First-principles data

DFT-PBE gives tetragonal dimolybdenum nitride (Mo<sub>2</sub>N) [I4<sub>1</sub>/amd] (+2% biaxial strain in the (110) plane, other dimensions held) a density of states within about 0.2 eV of the Fermi level of 0.739 states/eV per atom, an energy relative to the unstrained cell of 18.19 meV/atom and a mean in-plane stress, positive in tension of 11.78 GPa.